Calculated properties

At the ωB97X-D3(BJ) level, gaseous AuMe⁻ (doublet, anion of: methylgold) shows a zero-point energy of 0.927 eV, a smallest harmonic wavenumber of 453 1/cm and a maximum harmonic wavenumber ν̃_max of 3087 1/cm. At the transition-state theory on PBE0-D3(BJ) level, the gas-phase reaction Mg(NEt2)2 + NH3 → Mg(NH2)(NEt2) + HNEt2 (remark: not checked against measurements; the saddle lies below the separated products; the reactants first form a complex; the barrier from the reactants' complex may be much higher) shows a log10(k$_{obs}$/s⁻¹) under pseudo-first-order conditions, 100 Pa co-reactant, 300 °C of 6.8 and a log10(k$_{obs}$/s⁻¹) under pseudo-first-order conditions, 100 Pa co-reactant, 400 °C of 6.1.